First-principles data

r2SCAN+rVV10 run on monoclinic BaAgBiTe3 (space group P21/m) finished: density of states effective mass for electrons = 0.69 mₑ, Nc at 300 K = 1.5e+19 cm^-3, E_CB2 − E_CB1 = 0.26 eV, hole mass = 0.93 mₑ, valence-band density-of-states effective mass = 2.6 mₑ, valence band effective density of states Nv at 300 K = 1e+20 cm^-3
r²SCAN run on KAcW2O8 (space group C2/m) finished: average Bader volume per K atom = 20.1 Å^3, average Bader volume per Ac atom = 21.0 Å^3, average Bader volume per W atom = 9.1 Å^3, average Bader volume per O atom = 15.2 Å^3